chalcopyrite CuAlS$_2$, Ge$_{\mathrm{Al}}$, 1 in 8 by DFT (r2SCAN) → ΔE$_{sub}$ 3.32 eV